1. tin bismuth indium telluride SnBiInTe₄, two-dimensional (2D) nanosheet, biaxially strained in plane by +0.75%: PBE (remark: doubtful) electron affinity 4.55 eV
2. barium indium telluride BaIn₂Te₄, two-dimensional (2D) nanosheet: PBE0@PBE ionization potential 6.39 eV
3. CoRu3Ni2Si3 (space group I-4m2): SevenNet-l3i5 (machine-learned potential) volume 13.7 Å³ per atom
4. zirconium titanium oxide ZrTiO₄ (space group P2/c): PBE volume 13.1 Å³ per atom